DFT results

amorphous In-Zn oxide (In:Zn = 1:5), Zn atom (bonded to 4 O; 3.65 Å from the defect) at an O vacancy holding one H (charge -1; as H on metal; the missing O was bonded to 4 Zn; nearest metals Zn at 1.9 Å, Zn at 1.9 Å, Zn at 2.0 Å, Zn at 2.5 Å and In at 3.0 Å) by r2SCAN (remark: not checked against measurements; a learned potential made the glass; it may ionize in a larger cell; metals trap two of the electrons, and in HSE06 such forms are almost never as stable as charge +1; without the cell's charged background, about 0.2 eV higher per unit of positive charge; with the core hole its sign may differ) -> Zn 1s binding energy shift in the initial-state approximation, relative to the Zn mean in the pristine film -0.01 eV, Zn 1s binding energy shift without final-state effects, relative to the same atom in the absence of the defect 0.15 eV